Computed values

* the reaction (CH3)2NNH2* → CH3N(CH2)NH2* + H* on Ir(111) precovered with 2.9 PF3 per nm², 1.03 nm² cell: r2SCAN+rVV10//rev-vdW-DF2 (remark: the same calculation in rev-vdW-DF2 missed its lab check on clean surfaces' barriers; any barrier to entering the layer is left out) E_a,app (from the gas-phase reactant) -1.36 eV
* reaction Ru(C6H6)(tmm)* → Ru(C6H6)* + tmm* on Ru(0001) precovered with 10.1 H per nm², 1.59 nm² cell, tmm: trimethylenemethane: r2SCAN+rVV10//rev-vdW-DF2 (remark: the same calculation in rev-vdW-DF2 missed its lab check on clean surfaces' barriers; the barrier may be too high, as the path starts above the reactants' lowest state; the search may have missed a lower arrangement of the layer; the path may rise further; any barrier to entering the layer is left out; only an estimate, as no saddle converged) E_a,app (from the gas-phase reactant) -0.95 eV
* elementary step Rh(acac)3* → Rh(CH3C(O)CHC(CH2)O)(acac)2* + H* on Rh(211) with 5.6 O nm⁻² preadsorbed, 1.78 nm² cell, acac: acetylacetonate: optB88-vdW//rev-vdW-DF2 (remark: the same calculation in rev-vdW-DF2 missed its lab check on clean surfaces' barriers; any barrier to entering the layer is left out) E_a,app (from the gas-phase reactant) -1.19 eV
* decomposition of surface-bound MoBr4 to surface-bound MoBr3 and Br on Mo(110) with 3.6 coadsorbed C2H5 per nm², supercell area of 1.12 nm²: optB88-vdW//rev-vdW-DF2 (remark: the same calculation in rev-vdW-DF2 missed its lab check on clean surfaces' barriers; the saddle has no imaginary mode on a rigid slab; an earlier saddle may be higher; further bonds break past the saddle) E_a,app (from the gas-phase reactant) -4.68 eV
* MoO2Br2* → MoO2Br* + Br* step on Si-terminated Mo3Si(110) at a N(CH3)2 precoverage of 3.7 nm⁻², supercell area of 1.35 nm²: rev-vdW-DF2 (remark: this method missed its lab check on clean surfaces' barriers; the barrier may be too high, as the path starts above the reactants' lowest state; the layer rearranges into a higher form than its reference, and a lower one may exist; the search may have missed a lower arrangement of the layer) E_a,app (from the gas-phase reactant) -1.78 eV, TS energy shift, covered minus clean surface, gas-referenced 1.10 eV
* the reaction SiH3N(CH3)2* → N(CH3)2* + SiH3* on Si-terminated C54-TiSi2(111) precovered with 17.6 Ti per nm², 1.36 nm² cell: r2SCAN+rVV10//rev-vdW-DF2 (remark: the same calculation in rev-vdW-DF2 missed its lab check on clean surfaces' barriers; the program warned about an electronic state) E_a,app (from the gas-phase reactant) -2.62 eV
* reaction CoCp2* → Co(Cp)* + (Cp)* on Co/Si-terminated CoSi(100) precovered with 5.1 CH3 per nm², supercell area of 1.56 nm²: RPBE//rev-vdW-DF2 (remark: a lower path may have been missed; DFT didn't follow the whole path) E_a,app (from the gas-phase reactant) 3.05 eV